Compound & Symmetry & System & Theory & Average volume per atom [Å^3/atom] \\
\hline
FHZn & Pmn2$_{1}$ & - & DFT-r2SCAN & 9.9 \\
InGaS3 & P61 & +2% biaxial strain in the (0001) plane & PET-OMAD-S (machine-learned potential) & 24.0 \\
UPt4Cu & F-43m & - & MS1 & 16.5 \\
Ba$_{2}$O$_{7}$Sn$_{2}$Sr & I4/mmm & - & DFT-r2SCAN & 15.2 \\